DFT results

| compound | space group | observed | functional | remark | magnetization M [μB per atom] |
|---|---|---|---|---|---|
| monoclinic Nb2O5 | C2 | - | r2SCAN meta-GGA | - | 0.00 |
| Hf9Cr4Fe | P63/mmc | - | r2SCAN meta-GGA | - | 0.34 |
| TbSF | P4/nmm | - | r2SCAN meta-GGA | 4f moments left out | 0.00 |
| monoclinic Mg2Ge2As3P | C2 | - | HSE06 hybrid DFT | - | 0.00 |
| AgCrSnSe2S2 | Imm2 | - | r2SCAN meta-GGA | - | 0.00 |
| Ga2SiTe | I-42d | - | HSE06 hybrid DFT | - | 0.00 |
| hexagonal Hf2Ta2Al3 | P6/mmm | - | r2SCAN meta-GGA | - | 0.00 |
| orthorhombic Sr3Cu4As4 | Immm | - | r2SCAN meta-GGA | - | 0.00 |
| monoclinic V2NiAs3 | C2/m | - | r2SCAN meta-GGA | - | 0.00 |
| LiTlSe | P4/nmm | - | r²SCAN+rVV10 | - | 0.00 |
| rhombohedral ZnAl4As4Se | R3m | - | r2SCAN meta-GGA | - | 0.00 |
| rhombohedral Pr3Hg8 | R-3m | - | r2SCAN meta-GGA | 4f moments left out | 0.00 |
| schafarzikite-type NiSb2O4 | - | - | r²SCAN+U | - | 0.00 |
| AgCuIn2Te2S2 | C2 | - | r²SCAN+rVV10 | - | 0.00 |
| orthorhombic NbI4 | Cmc21 | - | r²SCAN+rVV10 | - | 0.00 |
| NdNiO2 | P4/mmm | - | r2SCAN meta-GGA | 4f moments left out | 0.00 |
| Pt3Cu4Zn | Immm | - | r2SCAN meta-GGA | - | 0.00 |
| rhombohedral YSc(BO3)2 | R-3 | - | r2SCAN meta-GGA | - | 0.00 |
| tetragonal LiMg2InTe4 | I-42m | - | HSE06+D3 | - | 0.00 |
| Fe5Ni3 | P4/mmm | Fe0.625Ni0.375 (alloy): saturation moment per atom = 1.914 μB (2 K, mean moment, mainly fcc) | r2SCAN meta-GGA | - | 2.01 |
| tetragonal CaAu6Si2 | P4/mmm | - | r2SCAN meta-GGA | - | 0.00 |
| monoclinic CuCdAlTe3 | Cm | - | r2SCAN meta-GGA | - | 0.00 |
| monoclinic CuMn3Br8 | C2/m | - | r²SCAN+rVV10 | the magnetic order is undecided | 0.49 |
| spinel CdAl2Se4 | - | - | r2SCAN meta-GGA | - | 0.00 |